| formula | case | method | remark | formation energy at the electrode's Fermi level (against bcc Nb and hcp Hf) [eV] |
|---|---|---|---|---|
| Nb on Hf's site in a stack of monoclinic HfO2(010) between TiN(001) electrodes with 3.7 more O per nm² | 2.9 Å from the electrode's outer plane at interface 1, at a site bonded to 6 O, 9.4×10¹³ per cm² | LAK | one site in one model; not checked against measurements | 2.61 |